Simulation summary

We ran r2SCAN+rVV10 on BMe3 adsorbed on bare TiN(100) (coverage 0.86 per nm², intact) and found that its shortest bond from adsorbate C to surface Ti is 2.46 Å, its shortest bond from adsorbate B to surface N is 1.69 Å, its largest change in B-C bond length on adsorption is 0.106 Å and its largest change in C-H bond length on adsorption is 0.018 Å.